First-principles data

According to ωB97X-D3(BJ), the protolytic elimination of CH4 from Al(CH3)3 + PH3 to form Al(CH3)2(PH2) in the gas phase has a Al-C distance (reacting bond in the first reactant) of 1.96 Å, a Al-C Mayer bond order (reacting bond in the first reactant) of 1.05, a Hirshfeld charge on the Al in the first reactant of 0.59 e, a H-P distance (reacting bond in the second reactant) of 1.42 Å and a H-P Mayer bond order (reacting bond in the second reactant) of 0.98.
At the RPBE//rev-vdW-DF2 level, the reaction SiH4* + Cl* → SiH3* + HCl* on Ru/Si-terminated CsCl-type RuSi(110) precovered with 7.2 Cl per nm² (A = 0.97 nm²) (remark: not checked against measurements; the surface itself rearranges; the layer rearranges into a higher form than its reference, and a lower one may exist; an adsorbed state may be short-lived) shows a reaction energy (each species adsorbed separately) of -0.21 eV.
According to r2SCAN+rVV10, the etch step (*O)SiF3 + FNO(g) → *ONO + SiF4(g) (FNO breaking the last Si-O back bond; once the site has reacted with 2 HF) on a-SiO2 (4.1 F/nm²) (four-coordinate Si site, Si-F = 1.56/1.57/1.57 Å and Si-O = 1.60 Å in the initial state, 1.60 Å bond dissociates, 1.45 nm² periodic cell) (remark: one edge is a state of the slab's back; one patch of a glass that a learned potential made; one site of one small amorphous model; the surface is metastable, as it has a lower form) has a highest occupied level of the slab (before the step, relative to vacuum) of -8.70 eV, a lowest unoccupied level of the slab (before the step, relative to vacuum) of -2.14 eV, a highest occupied level of the slab (after the step, with any gaseous product gone, relative to vacuum) of -7.67 eV and a lowest unoccupied level of the slab (after the step, with any gaseous product gone, relative to vacuum) of -4.20 eV.
According to r2SCAN on HSE06 geometries, the complex formed by Si substituting for Hf and Ga substituting for Hf in ordered Hf0.5Zr0.5O2 [Pc] (polar orthorhombic phase, Hf and Zr in alternate (001) planes, charge 0, spin 1/2, about C1 symmetry, nucleus: O with 1 Si at 1.91 Å, 1 Hf at 2.10 Å, 1 O at 2.17 Å and 1 Zr at 2.23 Å, 2.17 Å from the atom with the most spin) (remark: a lower, rearranged state exists; in a test radical the isotropic part was over 25% off the all-electron value) has an isotropic ¹⁷O hyperfine coupling a of -73.3 MHz and an axial ¹⁷O hyperfine coupling b (A∥ = a + 2b) of -47.6 MHz.
At the PBEsol on HSE06 geometries level, the complex formed by Cu substituting for Zn and Al substituting for Zn in zinc monoxide (ZnO) (charge +1, spin 1/2, about Cs symmetry, nucleus: Cu with 4 O at 1.92 to 2.18 Å, part of the defect and with the most spin) (remark: transition-metal guests' couplings missed their lab check; the orbital term is left out, and may be large) shows an axial ⁶³Cu hyperfine coupling b (A∥ = a + 2b) of -204 MHz.
According to harmonic transition-state theory on r2SCAN+rVV10//rev-vdW-DF2, the dissociation of adsorbed CH3 into adsorbed CH2 and H on the Al/Ru-terminated RuAl(110) surface (remark: the same calculation in rev-vdW-DF2 missed its lab check on barriers; the slab's lower magnetic state isn't used) has a log10 of the forward rate constant in s⁻¹ (200 °C) of 10.6, a log10 of the forward rate constant in s⁻¹ (300 °C) of 11.1, a log10 of the forward rate constant in s⁻¹ (400 °C) of 11.4 and a log10 of the backward rate constant in s⁻¹ (300 °C, per site at unit coverages) of 7.0.
According to LAK on r2SCAN geometries, InAs (F-43m) with Hf on 3.12% of the In sites (5.6×10²⁰ cm⁻³) (periodic array of neutral dopants, at the undoped r2SCAN+rVV10 lattice, no spin-orbit coupling) (remark: the same calculation in HSE06 missed its lab check; the band is ill-defined, so it's taken as rigid; the sampled k-points may miss some valleys; dopant states pin the Fermi level, so the carrier count is an estimate) has a Fermi level above the valence band edge of 1.664 eV and a rise of the absorption edge of 1.129 eV.
At the r²SCAN level, In diffusion by exchange with a vacancy in hafnium(IV) carbide (HfC) [Fm-3m] (replacing carbon, with a carbon-site vacancy as its partner) (remark: this method missed its lab check) shows an activation energy of diffusion at a fixed vacancy concentration of 3.63 eV.